First-principles data

[r2SCAN] Ti4CoAg in #123: 11 component of the elastic stiffness tensor in Voigt notation = 236 GPa, 12 component of the elastic stiffness tensor in Voigt notation = 57.4 GPa, 13 component of the elastic stiffness tensor in Voigt notation = 103 GPa, 33 component of the elastic stiffness tensor in Voigt notation = 168 GPa, 44 component of the elastic stiffness tensor in Voigt notation = 82.6 GPa, 66 component of the elastic stiffness tensor in Voigt notation = 52.4 GPa